Si-terminated fluorite CoSi2(111) under a graphene monolayer (as-cut d$_{12}$ = 0.77 Å, second layer (Co), 147 Å² surface cell) was studied in PBEsol + Boltzmann transport (remark: the same calculation in r2SCAN missed its lab check on pure metals), where its drift-momentum loss fraction 1 − p on electron scattering (specular = 0) equals 0.336 and its surface-scattering contribution to the resistivity–thickness product per surface, thick-film limit equals 6.25 μΩ cm nm. S/Cu(110) (fcc) with one S adatom per cell (slab supercell with a 108 Å² surface area per side) was studied in LAK + Boltzmann transport (remark: the same calculation in r2SCAN missed its lab check), where its drift-momentum loss fraction 1 − p on electron scattering (specular = 0) equals 0.414, its excess resistivity × film thickness per surface, thick-film limit, mean over current directions equals 5.46 μΩ cm nm, its resistivity size-effect coefficient per surface, Δρ × t, thick-film limit, transport along [1-10] equals 4.68 μΩ cm nm, its resistivity size-effect coefficient per surface, Δρ × t, thick-film limit, transport along [001] equals 6.25 μΩ cm nm, its non-specular (diffuse) scattering cross section per defect equals 33.0 Å² and its resistivity-thickness product increment from surface defects, per unit areal density (1 nm⁻²), referenced to the clean surface equals 4.35 μΩ cm nm. Within PBEsol + Boltzmann transport, bcc W(100) with one surface W vacancy per cell (161 Å² surface cell) (remark: the same calculation in r2SCAN missed its lab check; the bare face reconstructs in this cell) is found to have a drift-momentum loss fraction 1 − p on electron scattering (specular = 0) of 0.660, a surface-scattering contribution to the resistivity–thickness product per surface, thick-film limit of 11.42 μΩ cm nm, a non-specular (diffuse) scattering cross section per defect of 28.9 Å² and a resistivity-thickness product increment from surface defects, per unit areal density (1 nm⁻²), referenced to the clean surface of 5.00 μΩ cm nm. Within r2SCAN + Boltzmann transport, CsCl-type RuAl(110) with one surface Ru vacancy per cell (slab supercell with a 101 Å² surface area per side) (remark: this method missed its lab check on pure metals) is found to have a drift-momentum loss fraction 1 − p on electron scattering (specular = 0) of 0.663, an excess resistivity × film thickness per surface, thick-film limit, mean over current directions of 7.23 μΩ cm nm, a resistivity size-effect coefficient per surface, Δρ × t, thick-film limit, transport along [001] of 3.27 μΩ cm nm, a resistivity size-effect coefficient per surface, Δρ × t, thick-film limit, transport along [1-10] of 11.19 μΩ cm nm, a non-specular (diffuse) scattering cross section per defect of 25.3 Å² and a resistivity-thickness product increment from surface defects, per unit areal density (1 nm⁻²), referenced to the clean surface of 2.76 μΩ cm nm. RhAl(110) surface (CsCl prototype) with one aluminum adatom per simulation cell (slab supercell with a 100 Å² surface area per side) was studied in r2SCAN + Boltzmann transport (remark: this method missed its lab check on pure metals; a wider cell would probably scatter more), where its drift-momentum loss fraction 1 − p on electron scattering (specular = 0) equals 0.223, its excess resistivity × film thickness per surface, thick-film limit, mean over current directions equals 6.32 μΩ cm nm, its resistivity size-effect coefficient per surface, Δρ × t, thick-film limit, transport along [001] equals 7.27 μΩ cm nm, its resistivity size-effect coefficient per surface, Δρ × t, thick-film limit, transport along [1-10] equals 5.41 μΩ cm nm, its non-specular (diffuse) scattering cross section per defect equals 12.2 Å² and its resistivity-thickness product increment from surface defects, per unit areal density (1 nm⁻²), referenced to the clean surface equals 3.44 μΩ cm nm. hcp Ru (10-10) facet carrying one S adatom per cell (termination with the outermost layer 0.78 Å above the one beneath it, 92 Å² surface supercell) was studied in r2SCAN + Boltzmann transport (remark: this method missed its lab check), where its drift-momentum loss fraction 1 − p on electron scattering (specular = 0) equals 0.649, its excess resistivity × film thickness per surface, thick-film limit, mean over current directions equals 4.39 μΩ cm nm, its resistivity size-effect coefficient per surface, Δρ × t, thick-film limit, transport along [1-210] equals 5.44 μΩ cm nm, its resistivity size-effect coefficient per surface, Δρ × t, thick-film limit, transport along [0001] equals 3.32 μΩ cm nm, its non-specular (diffuse) scattering cross section per defect equals 18.0 Å² and its resistivity-thickness product increment from surface defects, per unit areal density (1 nm⁻²), referenced to the clean surface equals 1.22 μΩ cm nm. Within LAK + Boltzmann transport, fcc Ir(511) with a flat, clean surface (primitive surface cell) (remark: the same calculation in r2SCAN missed its lab check) is found to have a drift-momentum loss fraction 1 − p on electron scattering (specular = 0) of 0.684, an excess resistivity × film thickness per surface, thick-film limit, mean over current directions of 5.17 μΩ cm nm, a resistivity size-effect coefficient per surface, Δρ × t, thick-film limit, transport along [01-1] of 3.77 μΩ cm nm, a resistivity size-effect coefficient per surface, Δρ × t, thick-film limit, transport along [2-5-5] of 6.56 μΩ cm nm, a complement of the specularity parameter, 1 - p, before structural relaxation (0 for specular scattering) of 0.666 and a Δρ·d per surface, thick-film limit, p = 0 of 7.56 μΩ cm nm. Si-terminated fluorite CoSi2(100) with a flat, clean surface (smallest surface unit cell) was studied in PBEsol + Boltzmann transport (remark: the same calculation in r2SCAN missed its lab check on pure metals; the bare face reconstructs in a wider cell), where its drift-momentum loss fraction 1 − p on electron scattering (specular = 0) equals 0.085, its surface-scattering contribution to the resistivity–thickness product per surface, thick-film limit equals 1.40 μΩ cm nm, its complement of the specularity parameter, 1 - p, before structural relaxation (0 for specular scattering) equals 0.090 and its Δρ·d per surface, thick-film limit, p = 0 equals 16.54 μΩ cm nm. Within LAK + Boltzmann transport, NiAl(110) surface (CsCl prototype) with one nitrogen adatom per simulation cell (slab supercell with a 93 Å² surface area per side) (remark: the same calculation in r2SCAN missed its lab check on pure metals) is found to have a drift-momentum loss fraction 1 − p on electron scattering (specular = 0) of 0.555, an excess resistivity × film thickness per surface, thick-film limit, mean over current directions of 7.72 μΩ cm nm, a resistivity size-effect coefficient per surface, Δρ × t, thick-film limit, transport along [001] of 3.71 μΩ cm nm, a resistivity size-effect coefficient per surface, Δρ × t, thick-film limit, transport along [1-10] of 11.77 μΩ cm nm, a non-specular (diffuse) scattering cross section per defect of 30.6 Å² and a resistivity-thickness product increment from surface defects, per unit areal density (1 nm⁻²), referenced to the clean surface of 4.25 μΩ cm nm. L12 Al3Li(111) with one adsorbed N atom per cell (111 Å² surface cell) was studied in r2SCAN + Boltzmann transport (remark: this method missed its lab check on pure metals), where its drift-momentum loss fraction 1 − p on electron scattering (specular = 0) equals 0.744, its surface-scattering contribution to the resistivity–thickness product per surface, thick-film limit equals 10.77 μΩ cm nm, its non-specular (diffuse) scattering cross section per defect equals 6.5 Å² and its resistivity-thickness product increment from surface defects, per unit areal density (1 nm⁻²), referenced to the clean surface equals 0.94 μΩ cm nm. Within r2SCAN + Boltzmann transport, C54 TiSi2(001) with a flat, clean surface (157 Å² surface cell, with a the shortest axis and c the longest) (remark: this method missed its lab check on pure metals; the bare face reconstructs in this cell) is found to have a drift-momentum loss fraction 1 − p on electron scattering (specular = 0) of 0.263, an excess resistivity × film thickness per surface, thick-film limit, mean over current directions of 4.32 μΩ cm nm, a resistivity size-effect coefficient per surface, Δρ × t, thick-film limit, transport along [100] of 2.44 μΩ cm nm, a resistivity size-effect coefficient per surface, Δρ × t, thick-film limit, transport along [010] of 6.22 μΩ cm nm, a complement of the specularity parameter, 1 - p, before structural relaxation (0 for specular scattering) of 0.091 and a Δρ·d per surface, thick-film limit, p = 0 of 16.43 μΩ cm nm. ScAl(110) surface (CsCl prototype) with one hydrogen adatom per simulation cell (slab supercell with a 128 Å² surface area per side) was studied in PBEsol + Boltzmann transport (remark: the same calculation in r2SCAN missed its lab check on pure metals; the bare face reconstructs in this cell), where its drift-momentum loss fraction 1 − p on electron scattering (specular = 0) equals 0.135, its excess resistivity × film thickness per surface, thick-film limit, mean over current directions equals 5.12 μΩ cm nm, its resistivity size-effect coefficient per surface, Δρ × t, thick-film limit, transport along [001] equals 4.02 μΩ cm nm, its resistivity size-effect coefficient per surface, Δρ × t, thick-film limit, transport along [1-10] equals 6.16 μΩ cm nm, its non-specular (diffuse) scattering cross section per defect equals 11.5 Å² and its resistivity-thickness product increment from surface defects, per unit areal density (1 nm⁻²), referenced to the clean surface equals 4.37 μΩ cm nm.